ωB97M-V//ωB97X-D3(BJ) gives gaseous AsCl2(NHtBu) (name: (tert-butylamino)dichloroarsine) an As 4p character of the excess-electron orbital in the relaxed anion of 70 %, a N 2p character of the excess-electron orbital in the relaxed anion of 14 %, a Cl 3p character of the excess-electron orbital in the relaxed anion of 11 % and a root-mean-square orbital radius r$_{rms}$ of the excess electron (relaxed anion) of 1.9 angstrom.
HSE gives an O atom occupying a F lattice site in CaF$_2$ in Fm$\bar{3}$m, cubic (remark: not checked against measurements) a zero-phonon line (ZPL) for electron capture at q = 0 of 5.26 eV, a d$_{FC}$ (electron capture, initial charge state 0) of 1.93 eV, a mean phonon energy E$_{ph}$ for capture of an electron by the 0 charge state of 41 meV, a lower limit of the Huang-Rhys parameter for electron capture at q = 0 of 46.5, a classical electron capture barrier ΔE$_b$ (initial charge 0) of 1.44 eV and a vertical emission energy for radiative electron capture by the 0 state of 3.33 eV.
r²SCAN gives an O atom (bonded to 1 In and 3 Zn; 2.88 Å from the defect) at an O vacancy (charge +2; the missing O was bonded to 1 In, 1 Ga and 1 Zn; nearest metals Zn at 2.2 Å, Ga at 2.5 Å, In at 2.7 Å, Ga at 3.2 Å and In at 3.4 Å) in a-InGaZnO$_4$ model prepared by cooling at 3 K/ps (remark: not checked against measurements; a learned potential made the glass; without the cell's charged background, about 0.2 eV higher per unit of positive charge; with the core hole its sign may differ) an O 1s binding energy shift in the initial-state approximation, relative to the O mean in the pristine film of 0.60 eV and a change in the atom's initial-state O 1s binding energy on introducing the defect of 0.38 eV.
transition-state theory on rev-vdW-DF2//r2SCAN+rVV10 predicts that the reaction [C2H3O2]* + Ru(chd)(CO)3 → [C2H3O2]Ru(chd)(CO)2* + CO (Ru(chd)(CO)3 = tricarbonyl(1,3-cyclohexadiene)ruthenium) at a full inhibitor layer of acetic acid (bound by AcOH → C2H3O2* + ½ H2; 5.6 per nm²) on clean TiN(100) (1.78 nm² cell, gas at 10 Pa) (remark: not checked against measurements; from a constrained structure, not a true saddle; its electronic state is in doubt; with estimated vibrations) has a log10 of the forward rate constant from the adsorbed state (s⁻¹) at 250 °C of -29.0.